Calculated properties

- RbLaAsCl (R3m), +0.5% biaxial strain in the (0001) plane: DFT-PBEsol average volume per atom 33 Å³/atom